Calculated properties

4H-silicon carbide, substitutional Cl impurity at the C site adjacent to a substitutional vanadium impurity at the Si site, on the quasi-cubic site of C and the quasi-cubic site of Si, net spin 3 μB at charge +1 and 2 μB at charge 0 by r2SCAN + one-dimensional multiphonon theory with HSE06 coupling (remark: the spin is unsure; near or past the s-wave limit, so it only shows fast capture; such values missed their lab check badly, and real capture can be far faster) -> direct multiphonon-emission cross section for conduction-band electron capture at 300 K, q = +1 2.4e-13 cm²
BN (F-43m), C on N's site next to Si on B's site, charge +1, spin 1/2, about C3v symmetry, nucleus: N with 4 B at 1.56 Å, 4.95 Å from the atom with the most spin, mean of 3 alike by r2SCAN on HSE06 geometries (remark: probably depends on the cell's size; in a test radical the isotropic part was over 25% off the all-electron value) -> isotropic ¹⁴N hfcc 1.34 MHz, nitrogen-14 anisotropic hyperfine parameter (A∥ − a)/2 1.01 MHz